crystal	symmetry	case	functional	remark	result
In3Ca9O2	C2/m, monoclinic	-	r2SCAN	-	log moment slope with log volume 0.75; hydrostatic bulk modulus 41.4 GPa
CaAg2Ge	Cm	-	r2SCAN	-	absorption of a small sphere in water (400 to 700 nm) 17 μm²/μm³; absorption of a small sphere in water (700 to 1350 nm) 5.9 μm²/μm³
Cu4NiHf	F-43m, cubic	-	r2SCAN	-	states at the Fermi level per eV per atom of its element (Hf 5d) 0.52; states at the Fermi level per eV per atom of its element (Ni 3d) 0.27; states at the Fermi level per eV per atom of its element (Cu 3d) 0.13
HgAgBr3	Cmc21, orthorhombic	-	HSE06	-	theoretical least direct gap 2.01 eV; theoretical band gap with spin-orbit coupling 2.00 eV; theoretical least direct gap with spin-orbit coupling 2.00 eV
K2GeSi6O15	Cc	-	r2SCAN	-	hole mass (along b) 7.0 m_e; hole mass (at 4° from c) 8.6 m_e
Au2RhCa6	P-62m, hexagonal	-	r2SCAN	-	plasma frequency 2.51 eV; rms Fermi velocity 4.19 ×10⁵ m/s; resistivity times mean free path 35.6 ×10⁻¹⁶ Ω m²; lowest plasma frequency 2.33 eV; highest plasma frequency 2.84 eV; resistivity times mean free path along best axis 27.6 ×10⁻¹⁶ Ω m²
VSn2Ba3O9	C2/m, monoclinic	-	HSE06	-	sizes of the largest moments within atomic spheres (V) 0.80 μB
NH4SbO2	P21/c	-	r²SCAN+rVV10	-	mean Bader charge (N) -1.27 e; mean Bader charge (H) 0.50 e; mean Bader charge (Sb) 1.85 e; mean Bader charge (O) -1.30 e
rhombohedral lanthanum oxyfluoride	-	-	r2SCAN	-	bulk over shear modulus 2.22; longitudinal sound speed 5.62 km/s; transverse sound speed 2.98 km/s; mean sound speed 3.33 km/s; Debye temperature 394 K; minimum lattice thermal conductivity 1.0 W/(m K)
NbHfP	Pnma, orthorhombic	-	r2SCAN	metallic, and in good metals electrons carry most of the heat	bulk over shear modulus 1.73; longitudinal sound speed 5.75 km/s; transverse sound speed 3.28 km/s; mean sound speed 3.65 km/s; Debye temperature 425 K; minimum lattice thermal conductivity 1.0 W/(m K)
Ga2RhFe	P4/mmm, tetragonal	-	r2SCAN	-	field gradient Vzz (Fe) -2.97 ×10²¹ V/m²; field gradient's asymmetry (Fe) 0.00; field gradient Vzz (Rh) 5.56 ×10²¹ V/m²; field gradient's asymmetry (Rh) 0.00; field gradient Vzz (Ga) -2.49 ×10²¹ V/m²; field gradient's asymmetry (Ga) 0.00
LaMn4O(BO3)3	Cm	-	r²SCAN+U	-	distance to the next valence band of its spin 0.21 eV
PtLa2Te	R-3m, rhombohedral	-	r²SCAN+rVV10	-	volume 30.8 Å³ per atom
Ni6B2P	Immm, orthorhombic	-	r2SCAN	-	colour CIELAB (L*) 78; colour CIELAB (a*) -1; colour CIELAB (b*) 4; colour CIELAB (C*) 4
ZnGa2O4 (zinc gallate)	Imma, orthorhombic	-	r2SCAN	-	mean Bader basin volume (Zn) 8.1 Å³; mean Bader basin volume (Ga) 7.9 Å³; mean Bader basin volume (O) 12.0 Å³
ZnIn2Se4 (zinc indium selenide)	I-4, tetragonal	-	r²SCAN+rVV10 shifted to the HSE06 gap	-	theoretical onset above band gap 0.04 eV; onset of direct absorption at 10 per μm 3.04 eV; direct absorption at 589 nm 2.7 per μm; efficiency of an ideal solar cell 0.5 μm thick by direct absorption 22.3 %
CrHgAsO6	P312, trigonal	-	HSE06	-	theoretical least direct gap 1.32 eV
Ca2ZnAsN	P21/m	-	r2SCAN	-	electron effective mass 0.93 electron masses
Pt5BaGe2	Immm, orthorhombic	-	r2SCAN	-	mean Bader basin volume (Ba) 22.5 Å³; mean Bader basin volume (Pt) 19.8 Å³; mean Bader basin volume (Ge) 12.8 Å³
BiAu4Y	F-43m, cubic	-	r2SCAN	-	mean Bader basin volume (Y) 16.0 Å³; mean Bader basin volume (Au) 21.1 Å³; mean Bader basin volume (Bi) 26.7 Å³
UPdNiO6	P42nm, tetragonal	-	r²SCAN+U	-	Curie Weiss temperature -20 K
HfCuGa	P63/mmc	-	r2SCAN	-	mean Bader charge (Hf) 1.48 e; mean Bader charge (Cu) -0.78 e; mean Bader charge (Ga) -0.70 e
KAg3VTe4	R3m	-	HSE06	-	theoretical band gap 0.00 eV
AuAgLa2Ge2	P-6m2, hexagonal	-	r2SCAN	-	interband ε2 (0.5 eV) 12; interband ε2 (0.75 eV) 7.0; interband ε2 (1 eV) 37; interband ε2 (1.25 eV) 36; interband ε2 (1.5 eV) 26; interband ε2 (2 eV) 14
double perovskite SnMgLa2O6	-	-	r2SCAN	-	electron mass (along b) 0.58 m_e; electron mass (at 3° from the normal to the ab plane) 0.73 m_e; electron mass (at 3° from a) 0.84 m_e
IrRbF5	C2/c, monoclinic	-	r2SCAN	-	energy above hull 13 meV/atom; cohesive energy 3.90 eV/atom; density 5.33 g/cm³; formation energy with spin-orbit coupling -2.171 eV/atom; cohesive energy with spin-orbit coupling 3.82 eV/atom
Ni6Nb7	R-3m, rhombohedral	-	r2SCAN	-	elastic constant (C11) 348 GPa; elastic constant (C12) 138 GPa; elastic constant (C13) 139 GPa; elastic constant (C33) 341 GPa; elastic constant (C44) 78.7 GPa; elastic constant (C14) 3.9 GPa
AlMg3	Pm-3m, cubic	-	r2SCAN	-	reflectance (450 nm) 86 %; reflectance (550 nm) 85 %; reflectance (633 nm) 82 %; reflectance (650 nm) 82 %
SnCuDy	P63/mmc, hexagonal	-	r2SCAN	-	formation energy -0.63 eV per atom
IrNiSrP2	I-4m2, tetragonal	iridium-193 Mössbauer spectra	r2SCAN	-	isomer shift against Ir metal (Ir) 0.22 mm/s
Au3Ag2F6	R-3c, rhombohedral	-	r2SCAN	-	nearest neighbours (Au–F) 2.00 Å; nearest neighbours (Ag–F) 2.38 Å
IrTi6N	P-1, triclinic	-	r2SCAN	-	plasma frequency 2.11 eV; rms Fermi velocity 2.05 ×10⁵ m/s; resistivity times mean free path 24.3 ×10⁻¹⁶ Ω m²; lowest plasma frequency 1.61 eV; highest plasma frequency 2.46 eV; resistivity times mean free path along best axis 19.0 ×10⁻¹⁶ Ω m²